Simulation summary

With r2SCAN+rVV10, we obtain for a 3-atom Mn cluster on Ru(0001), with a full layer of H in fcc hollows (remark: this method missed its lab check; reactions weren't searched for, so a lower one may exist) an energy of the configuration with broken surface bonds relative to the lowest-energy intact one of -0.96 eV. Calculations on a supported 5-atom Ni cluster on hydroxylated m-HfO2(-111) bearing 2.3 terminal and 2.3 bridging OH groups per square nanometre with r2SCAN+rVV10 (remark: this method missed its lab check; reactions weren't searched for, so a lower one may exist) yield an energy of the configuration with broken surface bonds relative to the lowest-energy intact one of 0.16 eV.